DFT-PBEsol predicts that Ca4GeP (space group P4/mmm, #123) has a bulk modulus of 43 GPa.

rVV10 predicts that TaVCSe2 (space group P3m1, #156) has a bulk modulus of 69 GPa.

hybrid DFT (HSE06) predicts that V2NP (space group P63/mmc) has a bulk modulus of 240 GPa.

EAM (force field) gives PtCuAl (space group Imm2) (remark: doubtful: it relaxed to a cell whose proportions differ from the given one's by over 8%) a bulk modulus of 159 GPa.

DFT-PBEsol gives Ga2InSr6Si3 (space group C2, #5) a bulk modulus of 39 GPa.

HISS predicts that Hg3Zn3Se2S4 (space group Cm, #8) has a bulk modulus of 68 GPa.

PET-OMat-S (machine-learned potential) predicts that Sn6AuNi5 (space group R-3, #148) has a bulk modulus of 106 GPa.

DFT-PBEsol gives PdIr2Ba (space group R3m, #160) a bulk modulus of 92 GPa.

DFT-PBEsol gives Ag2CdGeSe2S2 (space group P1) a bulk modulus of 55 GPa.

MACE-MPA-0 (machine-learned potential) gives ordered Sr0.5Ca0.5ZnSi (space group P-3m1, #164) a bulk modulus of 45 GPa.

MACE-MPA-0 (machine-learned potential) predicts that PbSnZrBa3O9 (space group P3m1, #156) has a bulk modulus of 127 GPa.

SevenNet-l3i5 (machine-learned potential) gives SrCu2 (space group Fd-3m) a bulk modulus of 57 GPa.